Task: estimate the r2SCAN meta-GGA result for Rb2Li2TeSe (Imma) (+1% [001] uniaxial strain).
Answer: energy difference ΔE with respect to the unstrained lattice 0.218 meV/atom and uniaxial tensile stress (negative in compression) 0.232 GPa

Q: What does PET-OMAD-S+D3(BJ) (machine-learned potential) give for ZrSn2S2Se4 (C2/m) (at 2 GPa)?
A: The lowest zone-centre optic mode frequency (negative when imaginary) is 51.74 cm-1.

Task: estimate the DFT (PBEsol) result for Ta3Mg (P4/mmm).
Answer: near-Fermi-level density of states (DOS, window half-width ≈ 0.2 eV) 0.754 states/eV per atom, Fermi-surface average of vF 3.997 10⁵ m/s, GH 66.93 GPa, isotropic Young's modulus in the Voigt–Reuss–Hill (VRH) scheme 170.7 GPa, C11 229.5 GPa and C12 113.8 GPa

Q: What does HISS give for AgCu5 (P4/mmm)?
A: The near-Fermi-level density of states (DOS, window half-width ≈ 0.2 eV) is 0.223 states/eV per atom.

Q: What does DFT (PBEsol) give for SrCaAl4O8 (F-43m)?
A: The volume is 11.2 Å^3/atom.

In the lab, Ca2SnS4 (orthorhombic, Pnma) shows a density of 2.9256 g/cm³ (calculated from X-ray cell).
Q: What does HSE06 hybrid DFT give for Ca2SnS4 (Pbam)?
A: The unit cell dimension a is 7.073 angstrom, the b is 11.44 angstrom, the cell length c is 3.944 angstrom, the density is 3.403 g/cm³, the ⟨dNN⟩ is 2.619 angstrom and the mean S–neighbor distance (5 nearest neighbors) is 2.813 angstrom.

Task: estimate the PET-OMat-S (machine-learned potential) result for TiTa5C6 (P-3m1).
Answer: volume 11.1 Å^3/atom

Task: estimate the DFT-LDA result for SrIrPdGa2 (I-4m2).
Answer: volume 18.4 Å^3/atom

Q: What does HSE06 hybrid DFT give for Y4Sc (I4/m)?
A: The near-Fermi-level density of states (DOS, window half-width ≈ 0.2 eV) is 1.463 states/eV per atom.

Task: estimate the HSE12s+SOC result for Ti5MoSi2 (P-4m2).
Answer: calculated band gap 0.00 eV

Q: What does DFT (PBEsol) give for ordered AgBr0.2I0.8 (I4/mmm) ((110) in-plane biaxial strain of -2%)?
A: The mean clamped-ion dielectric constant is 8.021 and the zero-frequency electronic refractive index (directional average) is 2.832.

Q: What does WC give for Ta3B2S (P6_3/mmc)?
A: The near-Fermi-level density of states (DOS, window half-width ≈ 0.4 eV) is 0.333 states/eV per atom.